## K2ZnGeTe4 (I-42m)
r²SCAN+rVV10 results
formation energy per atom: -0.7 eV atom⁻¹

## Ho10AsTe11 (P-1), no spin
r²SCAN+rVV10 results
ρ: 7.90 g/cm3
DOS at the Fermi level: 0.324 per eV per atom

## cubic Ti6Pd7Al16(100) surface (Fm-3m)
r²SCAN results
γ_surf: 1.8 J/m^2

## pre-perovskite lead(II) titanate (I4/m), Al_{Ti}
the study of a defect (r²SCAN, against HSE06's band edges, with one trapped carrier's self-interaction removed) results
dopant formation energy at mid-gap: 0.25 eV

## hexagonal Ti5Sn3 (P63/mcm)
RPBE results
DFT (RPBE) adsorption energy for H*: -1.19 eV
RPBE adsorption energy difference ΔE_H − ΔE_OH: 0.79 eV

## monoclinic La2N2S (C2/c), gap: HSE06, wavelength: 589, thickness: 500
an independent-particle absorption spectrum (r²SCAN+rVV10, shifted to HSE06's gap) results
computed blueshift of the optical absorption onset from the electronic band gap: 0.20 eV
refractive index n (λ = 589 nm): 3.14
birefringence Δn at 589 nm: 0.228

## Fe2GeO4 (Pnma)
r²SCAN+U results
computed energy band gap: 1.5 eV
lab value: Fe2GeO4 (spinel, Fd-3m): optical gap 2.3 eV (single crystal, approximate, optical absorption edge)

## SnW2O8 (P2/c)
HSE06 results
computed energy band gap: 4.3 eV